Computed values

According to DFT (PBEsol), PdSnU [#194] has a density of states within about 0.2 eV of the Fermi level of 1.400 states/eV per atom, a spin polarisation near the Fermi level of 52.15 % and a largest spin moment on one atom of 2.168 μB. In the lab, PdSnU (GaGeLi type, P63mc) shows an ordered moment of 2 μB (for U, approximate value).
At the DFT-LDA level, a (010) slab of AsSc3Te [#11] (d_slab = 3.9 Å) shows a density of states within about 0.2 eV of the Fermi level of 1.128 states/eV per atom.